DFT results

At the r²SCAN on HSE06 geometries level, the gallium–vacancy pair in silicon (charge -1, spin 1, about C3v symmetry, nucleus: Si with 4 Si at 2.36 to 2.37 Å, 3.98 Å from the atom with the most spin, mean of 3 alike) shows a net spin on the atom (in its Voronoi cell) of 0.025 electrons.